| Compound | Symmetry | System | Functional | Remark | Result |
|---|---|---|---|---|---|
| the gas-phase dissociative ionization e⁻ + Ni(OH)(dmamp) → Ni(dmamp) + OH⁺ + 2 e⁻ | - | dmamp: 1-dimethylamino-2-methyl-2-propoxo | B2GP-PLYP-D3(BJ)//ωB97X-D3(BJ) | not checked against measurements; spin-contaminated; an electronic state is unsure | thermochemical threshold at 0 K 17.75 eV |
| isolated Al(ads) on biaxially strained Ni(111) (ε = −1.5%, compressive) | - | - | transition-state theory on RPBE | not checked against measurements; only a scale, as the barrier is under 3 kT | adatom hop rate per path along the easy diffusion direction at 25 °C 2.9e+11 s⁻¹; adatom hop rate per path along the easy diffusion direction at 100 °C 4.5e+11 s⁻¹; adatom hop rate per path along the easy diffusion direction at 250 °C 7.6e+11 s⁻¹; adatom hop rate per path along the easy diffusion direction at 400 °C 1e+12 s⁻¹ |
| CH3N(CH)CH2CH2N(CH3)CH3 adsorbed on Al-terminated Ni2Al3(10-11) | - | - | rev-vdW-DF2 | this method missed its lab check | formation energy relative to CH4(g), NH3(g) and H2(g) 4.52 eV |
| Ga3≡N• dangling bond near the SiO2/polar Al0.25Ga0.75N interfaces | - | 0.9 Å into the Al0.25Ga0.75N from interface 2, the N face, (000-1), of Al0.25Ga0.75N against SiO2, total charge 0, reaction: N-H → bare N + H on a nearby anion | r2SCAN | one path at one site in one model; only H's modes are counted; not checked against measurements | ZPE(TS) − ZPE(initial state), H isotope -0.158 eV; forward-barrier shift from zero-point motion with deuterium -0.112 eV; ZPE correction to the reverse activation energy (H) -0.151 eV; zero-point correction to the reverse barrier with deuterium -0.107 eV; ZPE(final state) − ZPE(initial state), H isotope -0.007 eV; ΔE_ZPE (reaction, D) -0.005 eV |
| N2H4(ad) → NH2NH(ad) + H(ad) on EtCp/Ir(111) (EtCp precoverage 1.9 × 10¹⁴ cm⁻²) | - | slab area 1.61 × 10⁻¹⁴ cm² per cell | rev-vdW-DF2 | this method missed its lab check on clean surfaces' barriers; any barrier to entering the layer is left out | transition-state energy relative to the gas-phase reactant -0.56 eV |
| zinc-blende ZnS | F-43m | Re on Zn's site | r2SCAN | the spin is unsure | m_loc(Re), q = 0, PAW-sphere projection 0.62 μ_B |
| pristine copper (100) substrate | - | As atom (bonded to 3 H, and to Cu of the surface) of intact adsorbed AsH3, θ = 0.99 nm⁻² | r2SCAN ΔSCF on r2SCAN+rVV10 geometries | not checked against measurements | work-function-corrected As 3d5/2 binding energy shift vs. As with 3 bonded H neighbours in AsH3 vapour (Φ of the adsorbate-free surface added) -1.53 eV; As 3d5/2 binding-energy shift excluding final-state relaxation, with the pre-adsorption surface work function added (reference: As bonded to 3 H in gas-phase AsH3) 1.59 eV; final-state (FS) term of the As 3d5/2 CLS (ref. As bound to 3 H in AsH3 gas, adsorbate-free surface WF added) -3.12 eV |
| orthorhombic TiSi | Pnma | Zn incorporated on the Si sublattice (ZnSi), chemical potentials bounded by the elemental phases or spontaneous vacancy formation, competing compounds not considered | optB86b-vdW on r2SCAN geometries | not checked against measurements | Zn impurity formation energy in the Ti-rich limit, referenced to bulk Zn -0.42 eV; Zn impurity formation energy in the Si-rich limit, referenced to bulk Zn 1.13 eV |
| amorphous InZnO_x (In/Zn = 2/1) | - | O atom (of a hydroxyl; neighbours In at 2.07 Å (which has 5 O), In at 2.15 Å (6 O); H at 0.989 Å; 0.99 Å from the defect) at interstitial H (charge +1; as a hydroxyl; nearest metals Zn at 2.4 Å, In at 2.6 Å, In at 2.7 Å, In at 2.7 Å and Zn at 3.0 Å) | r2SCAN ΔSCF | a learned potential made the glass; includes a lasting rearrangement of the glass; without the cell's charged background, about 0.2 eV higher per unit of positive charge | O 1s XPS binding energy shift vs. the mean over O atoms in the defect-free film 1.33 eV |
| Ru | P63/mmc | adsorbed atomic B on the (0001) surface, unreconstructed, with the B step (close-packed, with a triangular microfacet), on the vicinal (01-19) surface with terraces 10.5 Å wide on average, between A and B steps in turn, one B per 8.1 Å of step, with B at the step, in an hcp hollow, bonded to 1 Ru of the step's foot and 2 Ru of the terrace | PBEsol | converged only to about 0.04 eV | ΔΦ relative to the clean surface 0.06 eV |
| hydroxylated α-cristobalite SiO2(101) (single silanols, 4.9 OH/nm²) | - | reaction O-H* + Ta(NtBu)(NEtMe)3 → O-Ta(NtBu)(NEtMe)2* + HNEtMe (first ligand exchange), simulation box cross-sectional area: 1.63 nm2 | r2SCAN+rVV10 | - | change in outward dipole moment per cell from the pre-reaction to the post-reaction surface (any gaseous product removed) 0.57 e Å |
| Si-I | - | As–Pt complex (AsSi–PtSi), total spin moment of 0 μB in the +1 charge state and 1 μB in the 0 charge state | HSE06 + one-dimensional multiphonon theory | from an extrapolated curve; other routes probably dominate; such values missed their lab check badly, and real capture can be far faster | σ_p (direct multiphonon, 150 K, q = 0) 3.8e-22 cm²; σ_p (direct multiphonon, 450 K, q = 0) 1.1e-18 cm²; nonradiative hole capture coefficient at room temperature, direct multiphonon emission, for a centre initially in charge state 0 8.6e-13 cm³/s; thermal activation energy of σ_p near 300 K, hole capture by the defect in charge state 0 0.20 eV |
| bare NiSi(010), in the setting Pnma, whose b is the shortest axis | - | C atom (in CH3; bonded to 3 H, and to Si of the surface) of reacted Pt(MeCp)Me3 (split into C2H6Pt (on Ni and Si), C6H7 (on Ni and Si) and CH3 (on Si)), coverage 0.89 per nm² | PBEsol ΔSCF on r2SCAN+rVV10 geometries | its lab check passed, but had no case like this; the thin slab distorts; the surface is metastable, as it has a lower form; other products may be lower | C 1s core-level binding energy relative to E_F (calibrated against one experimental peak) 283.66 eV |
| metal-ferroelectric-metal stack of (001)-oriented P4mm KNbO3 and Ir(001) electrodes at zero bias | - | 16 cation planes thick, ending in NbO2 below and KO above, fcc Ir strained to fit the film, abrupt single-domain model, polarized toward the top interface, planes counted from the interface that the polarization points away from | r2SCAN+rVV10 | not checked against measurements | Bader charge averaged over the cations in cation plane 1 2.56 e; Bader charge averaged over the cations in cation plane 2 0.83 e; Bader charge averaged over the cations in cation plane 3 2.84 e; Bader charge averaged over the cations in cation plane 4 0.83 e; Bader charge averaged over the cations in cation plane 5 2.85 e; Bader charge averaged over the cations in cation plane 6 0.83 e |
| reaction Cu(P(CH3)3)(Cp)* → Cu(P(CH3)3)* + (Cp)* on Al-terminated θ-CuAl2(001) precovered with 15.9 Al per nm² | - | slab area 1.83 × 10⁻¹⁴ cm² per cell | rev-vdW-DF2 | the saddle has no imaginary mode on a rigid slab; the saddle is mainly another motion than the bond's breaking | length of the breaking Cu-C bond in the transition state 2.27 Å; net charge on the adsorbate at the saddle point (Bader partitioning) -1.04 e; ΔE_ZPE‡ for the forward reaction -0.01 eV |
| 3C-SiC | - | Pt incorporated on the Si sublattice (PtSi), 3C polytype, charge -1, spin 3/2, about Td symmetry, nucleus: C with 4 Si at 1.88 to 1.89 Å, 5.66 Å from the atom with the most spin, mean of 4 alike | PBEsol on HSE06 geometries | - | ¹³C isotropic hyperfine parameter a_iso 2.66 MHz; ¹³C anisotropic hyperfine parameter b (A∥ = a + 2b) 0.05 MHz; N↑ − N↓ in the atom's Voronoi cell 0.003 electrons |